Simulation summary

Within DFT-r2SCAN, the neutral lithium vacancy (VLi) in argyrodite Li<sub>6</sub>PO<sub>5</sub>Cl (52-atom supercell) is found to have a net spin magnetic moment per cell of 1 μ_B and a largest single-site spin moment (m<sub>max</sub>) of 0.809 μ_B. Within DFT-r2SCAN, potassium incorporated on the cesium sublattice (KCs) in CsYMnBr<sub>6</sub> in P312 (on 1 of 6 sublattice sites) is found to have a net spin magnetic moment per cell of 30 μ_B and a largest single-site spin moment (m<sub>max</sub>) of 4.616 μ_B. Within DFT-PBEsol, a neutral Na vacancy (site 2 of 2) in Na2AgTlF6 in R3 (30-atom cell) is found to have a net spin magnetic moment per cell of 1 μ_B and a largest single-site spin moment (m<sub>max</sub>) of 0.403 μ_B. Within DFT-PBEsol, Al substituting for Sn in In2SnTeO8 in Cmmm (1 in 4) is found to have a net spin magnetic moment per cell of 0.925 μ_B and a largest single-site spin moment (m<sub>max</sub>) of 0.156 μ_B. Cadmium incorporated on the aluminum sublattice (CdAl) in AlSnO<sub>3</sub> in P-31m (on 1 of 6 sublattice sites) was studied in WC, where its net spin magnetic moment per cell equals 1 μ_B and its largest single-site spin moment (m<sub>max</sub>) equals 0.131 μ_B. Sodium incorporated on the niobium sublattice (NaNb) in ilmenite-type LN in R-3 (on 1 of 8 sublattice sites) was studied in DFT-PBEsol, where its net spin magnetic moment per cell equals 4 μ_B and its largest single-site spin moment (m<sub>max</sub>) equals 0.696 μ_B. Germanium incorporated on the indium sublattice (Ge<sub>In</sub>) in wolframite-type indium orthovanadate (on 1 of 4 sublattice sites) was studied in DFT-PBEsol, where its net spin magnetic moment per cell equals 1 μ_B and its largest single-site spin moment (m<sub>max</sub>) equals 0.324 μ_B. Within PBEsol+SOC, cobalt incorporated on the bismuth sublattice (Co<sub>Bi</sub>) in tetragonal scheelite bismuth orthovanadate (on 1 of 4 sublattice sites) is found to have a net spin magnetic moment per cell of 3.991 μ_B, a largest single-site spin moment (m<sub>max</sub>) of 2.778 μ_B and a maximum on-site orbital magnetic moment (absolute value) of 0.109 μ_B. Within DFT-PBEsol, the neutral gallium vacancy (VGa) in Li<sub>2</sub>TlGaSe<sub>4</sub> in I-4 (64-atom supercell) is found to have a net spin magnetic moment per cell of 1 μ_B and a largest single-site spin moment (m<sub>max</sub>) of 0.195 μ_B. Nickel incorporated on the aluminum sublattice (NiAl) in delafossite silver aluminum oxide in R-3m (25% Ni doping) was studied in r2SCAN-L, where its net spin magnetic moment per cell equals 1 μ_B and its largest single-site spin moment (m<sub>max</sub>) equals 0.896 μ_B. Within mBEEF, carbon incorporated on the nitrogen sublattice (CN) (site 2 of 8) in Ga<sub>3</sub>AlB<sub>4</sub>N<sub>8</sub> in Pm (6.25% C doping) (remark: doubtful: the moment doesn't fit the electron count, so bands are partly filled on this k-mesh) is found to have a net spin magnetic moment per cell of 0.500 μ_B and a largest single-site spin moment (m<sub>max</sub>) of 0.177 μ_B. The neutral molybdenum vacancy (VMo) (site 4 of 4) in Mo<sub>4</sub>SSe<sub>5</sub>Te<sub>2</sub> in P3m1 (36-atom supercell) was studied in r2SCAN+D3(BJ) (remark: doubtful), where its net spin magnetic moment per cell equals 0.259 μ_B and its largest single-site spin moment (m<sub>max</sub>) equals 0.053 μ_B. The neutral zinc vacancy (VZn) (site 3 of 5) in MgCd<sub>2</sub>Zn<sub>5</sub>O<sub>8</sub> in Pm (32-atom supercell) was studied in optB88-vdW (remark: doubtful: the moment doesn't fit the electron count, so bands are partly filled on this k-mesh), where its net spin magnetic moment per cell equals 1.741 μ_B and its largest single-site spin moment (m<sub>max</sub>) equals 0.485 μ_B. Copper incorporated on the tungsten sublattice (CuW) in scheelite strontium tungsten oxide (on 1 of 8 sublattice sites) was studied in DFT-PBEsol, where its net spin magnetic moment per cell equals 5 μ_B and its largest single-site spin moment (m<sub>max</sub>) equals 1.122 μ_B. Within rVV10, iron incorporated on the molybdenum sublattice (FeMo) (site 1 of 2) in WMoS<sub>3</sub>Se in Imm2 (on 1 of 4 sublattice sites) is found to have a net spin magnetic moment per cell of 2.004 μ_B and a largest single-site spin moment (m<sub>max</sub>) of 1.869 μ_B. Within DFT (LDA), In substituting for Si in Cu2MnSiS4 in I-42m (1 in 5) is found to have a net spin magnetic moment per cell of 24 μ_B and a largest single-site spin moment (m<sub>max</sub>) of 4.594 μ_B.